Simulation summary

Pd on Si's site in 4H-SiC (space group P63mc) (4H polytype, charge -2, spin 1, on the hexagonal site of Si, about C3v symmetry, nucleus: C with 3 Si at 1.81 to 1.83 Å and 1 Pd at 2.09 Å, 2.09 Å from the atom with the most spin, mean of 3 alike) was studied in r2SCAN on HSE06 geometries (remark: the ground state is unsure), where its N↑ − N↓ in the atom's Voronoi cell equals 0.243 electrons.